DFT results

| compound | space group | system | functional | average volume per atom [Å³/atom] |
|---|---|---|---|---|
| orthorhombic SnZn4O5 | Imm2 | - | MACE-MPA-0 (machine-learned potential) | 14 |
| WVO4 | P21/c | spins alternating (001) planes | DFT (PBE) | 11 |